RuCo3Si8 (C2/m); GFN1-xTB (tight binding) (remark: without LO-TO splitting); highest zone-center phonon: 415 cm⁻¹
Sn4Se4TeS3, atomically thin sheet, same cell size and shape as Zr4Se4TeS3; PBEsol; mean distance to the nearest neighbour: 2.640 Å; height between the outermost atoms: 3.508 Å; mean distance from the Sn site to its 6 nearest neighbours: 2.671 Å